Calculated properties

* Ag5MnCl8 in I-4: r²SCAN+U+rVV10 magnetic moment 0.35 Bohr magnetons per atom